formula & system & method & remark & result \\
\hline
reaction Mo(Cp)* → Mo(cyclo[CCHCHCHCH])* + H* on Mo(110) & - & r2SCAN+rVV10//rev-vdW-DF2 & this method puts whole depositions too far uphill & reaction energy (each species adsorbed separately) -0.35 eV \\
otherwise clean 2×1-reconstructed Ge(001) under an in-plane strain of +1.5% & reaction Cl* + H* → HCl(g) (recombinative desorption) at neighbouring atoms of two dimers in one row (Ge-Cl and Ge-H), 2.64 nm² cell & r2SCAN+rVV10 & not checked against measurements & reaction energy (to the separated products) 1.81 eV; reaction energy (to the adsorbed products, before desorption) 1.42 eV; desorption energy of the gaseous product 0.38 eV \\
amorphous HfO2 with 6.7×10¹⁴ OH/cm² & reaction O-H* + Ru(tmm)(CO)3 → O-Ru(CO)3(tmm·H)* (Ru(tmm)(CO)3 = tricarbonyl(trimethylenemethane)ruthenium), 1.19 nm² cell & optB88-vdW//r2SCAN+rVV10 & not checked against measurements; one patch of a glass that a learned potential made & reaction energy (from the separated reactants to the adsorbed products) -0.71 eV \\
a-SiO2 surface, OH coverage 4.1 nm⁻² & reaction O-H* + O-ZnMe* → (O)2Zn* + CH4 (later ligand exchange; following O-H* + ZnMe2 → O-ZnMe* + CH4; the grafted Zn is bonded to one O of the surface), 1.45 nm² cell & ωB97M-V//r2SCAN+rVV10 & not checked against measurements; may be largely strain; one patch of a glass that a learned potential made & reaction energy (to the separated products) 0.11 eV; reaction energy (to the adsorbed products, before desorption) -0.05 eV; desorption energy of the gaseous product 0.16 eV \\
the reaction SiCH2CHCH2* → CH2CHCH2* + Si* on Si-terminated MnP-type RhSi(011) (axes b < a < c) & - & optB88-vdW//rev-vdW-DF2 & not checked against measurements & reaction energy (each species adsorbed separately) -0.05 eV \\
bare (110) face of tungsten & reaction Ru(dmpd)2 → C14H21Ru* + H* (by C-H scission; Ru(dmpd)2 = bis(2,4-dimethylpentadienyl)ruthenium), 1.13 nm² cell & optB88-vdW//r2SCAN+rVV10 & not checked against measurements & reaction energy (from the separated reactants to the adsorbed products, with the surface annealed) -4.66 eV \\
dissociation of adsorbed CoI2 into CoI* and I* on Si-terminated CoSi2(111) & - & optB88-vdW//rev-vdW-DF2 & this method puts whole depositions too far uphill & reaction energy (each species adsorbed separately) -0.06 eV \\
bond-breaking step that turns adsorbed CH2OH into adsorbed HCHO plus hydrogen adatom on Al/Ni-terminated NiAl(110) & - & r2SCAN+rVV10//rev-vdW-DF2 & not checked against measurements & reaction energy (each species adsorbed separately) -0.54 eV \\